* ordered BeGe₀.₅Si₀.₅AsP (P1, No. 1): HSE06 hybrid DFT energy of mixing from Be2GeSiP4 and Be2GeSiAs4 in the I-4 structure 4.047 meV/atom